Calculations on a near-interface V_P at the Al2O3/InP(001) interface, In-terminated (7.9 Å into the InP from interface 2, the lower cation-terminated (001) face of InP against Al2O3, at a site bonded to 4 In) with TASK (remark: one site in one model; the same calculation in HSE06 missed its lab check) yield a transition level above valence band of InP (+1/-1) of 0.77 eV.